DFT results

Fe3InCd2 (P4/mmm) by r2SCAN meta-GGA => volume 16.3 A^3/atom
Al3GaIn3P7 (R3m) by HSE06 hybrid DFT => E_f -0.49 eV atom⁻¹
ordered YAs0.5Sb0.5 (P-6m2) by DFT-LDA => density of states within about 0.4 eV of the Fermi energy 0.205 states/eV per atom
ordered Ge0.5Si0.5O2 (P-42_1m), +1.6% biaxial strain in the (100) plane, other dimensions held by GGA-PBEsol => mean NN distance 1.813 Å, minimum first-shell coordination distance d_min of O 1.796 Å, largest O–ligand distance in the first coordination shell 1.912 Å
Hf3S2Se2Te2 (P3m1), +3.6% shear strain between [1-100] and [0001] by r²SCAN+D3(BJ) => density of states within about 0.2 eV of the Fermi energy 0.157 states/eV per atom, E_strain 0.955 meV per atom, shearing stress (τ) 0.304 GPa
C4H7BrClNS2 (Cc) by r2SCAN meta-GGA => direction-averaged hole mass m_h (harmonic mean) 3.146 mₑ
ScZrTaO6 (P42nm), +1.5% shear strain between [001] and [110] by DD-RSH-CAM => calculated bandgap 5.85 eV
CSn4 (I4_1/amd) by PET-OMAD-S (machine-learned potential) => E_f 0.58 eV atom⁻¹
ordered KZr0.5Ti0.5O3 (Cm), -0.8% uniaxial strain along [100] by r²SCAN+rVV10 => calculated minimum direct band gap 2.889 eV
hexagonal strontium nickelate (P6_3/mmc), -1.5% uniaxial strain along [1-100] by GGA-PBEsol => E_strain 1.357 meV per atom, stress along the uniaxial loading direction (positive for tension) -2.504 GPa
BiCuIn2 (R3m) by HSE06 hybrid DFT => calculated bandgap 0.00 eV
ordered Cs0.75Na0.25S (Immm) by PBEsol+D3(BJ) => direction-averaged hole mass m_h (harmonic mean) 1.028 mₑ
CoRu2Ni2 (I4mm) by HSE06 hybrid DFT => calculated bandgap 0.00 eV
AsB4BiSb2 (Amm2), +1.6% biaxial strain in the (001) plane by HSE06 hybrid DFT => onset of the high-absorption region (α ≥ 10/μm) 3.128 eV, reflectance at 589 nm 30.04 %, index of refraction n for 589 nm light 3.425, k at 589 nm 0.036, index of refraction n for 193 nm light 2.331, k at 193 nm 3.143
AlCuPt2 (P2/m), -1% uniaxial strain along [001] by r2SCAN meta-GGA => density of states within about 0.2 eV of the Fermi energy 0.466 states/eV per atom, average Fermi velocity 5.291 10⁵ m/s, E_strain 0.638 meV per atom, stress along the uniaxial loading direction (positive for tension) -1.109 GPa
Co3MoSi4 (R3) by PET-OMat-S (machine-learned potential) => wavenumber of the lowest-lying optical phonon at the Brillouin zone centre (negative if imaginary) 149.3 cm-1
AsCl2F (Cm) by optB88-vdW => direction-averaged hole mass m_h (harmonic mean) 1.726 mₑ
Ta3RhFe2Al3 (P-62m) by optB86b-vdW (remark: doubtful: it includes the strain energy of another functional's geometry) => E_f -0.40 eV atom⁻¹
As2AuCs5 (R-3m) by B1WC => calculated minimum direct band gap 1.917 eV
Sn3Si (Imm2), at 1.5 GPa by r2SCAN meta-GGA => lattice constant a 4.392 Å, b 14.45 Å, lattice parameter c 7.610 Å, density ρ 5.286 g cm⁻³, mean NN distance 2.609 Å, minimum first-shell coordination distance d_min of Sn 2.619 Å
Nb2NiAl3 (P63/mmc), -1.2% biaxial strain in the (10-10) plane by MACE-MPA-0 (machine-learned potential) => E_strain 4.711 meV per atom, average in-plane stress (σ_xx + σ_yy)/2 (tensile > 0) -4.270 GPa
KMgBiI6 (P312), at 3 GPa by SevenNet-0 (machine-learned potential) => volume 38.5 A^3/atom
InMgO6ScSi (R3) by HSE12s => calculated minimum direct band gap 5.570 eV
CoSb2W (P6_3/mmc) by GGA-PBEsol => wavenumber of the lowest-lying optical phonon at the Brillouin zone centre (negative if imaginary) 86.40 cm-1
Co4Ni2Pd5Pt (P1), P1 order with 25% unlike pairs by r²SCAN+rVV10 (remark: doubtful: it includes the strain energy of another functional's geometry) => energy measured from that of the P1 ordering with an unlike-pair fraction of 40% -10.36 meV per atom
CHfSiZr (R3m) by SevenNet-l3i5 (machine-learned potential) => compression modulus 159 GPa
strontium aluminum niobate (Fm-3m), +2.25% biaxial strain in the (111) plane by GGA-PBEsol => volume 12.1 A^3/atom
C2GaPbSc4 (P-6m2) by GGA-PBEsol => density of states within about 0.2 eV of the Fermi energy 0.362 states/eV per atom, Voigt–Reuss–Hill shear modulus 63.84 GPa, Hill Young's modulus E_H 156.4 GPa, elastic constant C11 198.7 GPa, elastic constant C12 61.25 GPa, elastic constant C13 37.29 GPa
silica (I4_1/amd) by BKS (force field) => relative energy E_rel (reference: C2/m structure) -115.8 meV per atom
Ga8N2AsP3Sb2 (C2) by SevenNet-0 (machine-learned potential) => E_f -0.15 eV atom⁻¹
At2Cl2Cs2Sn (I4/mmm) by PET-MAD-S 1.6 (machine-learned potential) => compression modulus 14 GPa
Mn5Pt (P-62m) by AM05+SOC => density of states within about 0.2 eV of the Fermi energy 1.262 states/eV per atom